* Mg6ZnO7 (space group R-3m, #166): rigid-ion Morse (force field) incompressibility 171 GPa
* Ca6Se3O2 (space group C2/m, #12): DFT-PBEsol incompressibility 52 GPa
* InBiSe2 (space group R3m, #160): PET-OMAD-S (machine-learned potential) incompressibility 37 GPa
* CdHgZnS3 (space group P3m1, #156): PET-MAD-S 1.6 (machine-learned potential) incompressibility 62 GPa
* Ta2W2Ti (space group I4mm, #107): EAM (force field) incompressibility 207 GPa
* Ag2GaScS4 (space group I-4): PET-OMAD-S (machine-learned potential) incompressibility 66 GPa
* HfSn5Se12 (space group C2, #5): DFT-r2SCAN incompressibility 10 GPa
* Li2In2Se3Te (space group C2, #5): PET-MAD-S 1.6 (machine-learned potential) incompressibility 31 GPa
* wurtzite beryllium telluride (space group P63mc, #186): DFT-r2SCAN incompressibility 59 GPa [measured: BeTe (F-43m): bulk modulus 66.8 GPa]
* NiAgCu3 (space group R3m, #160): MACE-MPA-0 (machine-learned potential) incompressibility 127 GPa
* SrAg2Al3 (space group P6/mmm, #191): DFT-HSE06 incompressibility 70 GPa
* HfCuSiP (space group P4/nmm): PET-OMAD-S (machine-learned potential) incompressibility 145 GPa